First-principles data

crystal & system & functional & result \\
\hline
Pb$_{2}$Bi$_{2}$S$_{5}$ & sheet, double layer, interlayer rotation 180°, S over a subsurface S site & HSE06 & calculated smallest direct gap 1.299 eV \\
nickel(IV) oxide & sheet, two monolayers stacked with a 180° twist, oxygen above nickel & HSE06+D3 & calculated smallest direct gap 3.028 eV; interlayer binding energy E$_{b}$ of the two sheets 0.254 J m⁻² \\
lutetium oxide bromide & sheet & rVV10 & calculated smallest direct gap 3.797 eV \\